Formula, Space group, Case, Method, Remark, Result
ordered Cd0.5Zn0.5Te, "R3m, rhombohedral", -, AM05, -, volume 31.3 Å³/atom
CdZn5Se3Te3, P3m1, -, PET-OMAD-S+D3(BJ) (machine-learned potential), -, lowest optical phonon at the zone centre (negative if imaginary) 21.95 cm⁻¹
Cd2O7Sb2, "Fd-3m, cubic", -, TPSS, -, calculated band gap 0.66 eV
SnTe, -, two-dimensional crystal, HSE06@PBE, -, electron affinity 3.11 eV
rock salt SeSn, "Fm-3m, cubic", -, r2SCAN+rVV10, doubtful, energy relative to the Pnma structure 28.04 meV/atom
CoMo3, "P4/mmm, tetragonal", cell parameters taken from Fe3Co, GGA-PBE, -, net moment 0.31 μB/atom
Ti2MoNbRu4, Pmmm, -, DFT-LDA, -, density of states within about 0.2 eV of the Fermi level 0.899 states/eV per atom
BeHgTe4Zn2, "Pm, monoclinic", -, GGA-PBEsol, -, energy of formation -0.28 eV/atom